Computed values

compound & space group & functional & thermal expansion along c at 300 K by r2SCAN [10⁻⁶/K] \\
\hline
Ca4TiGe3N8 & P-4 & r2SCAN, quasi-harmonic to first order & 12.9 \\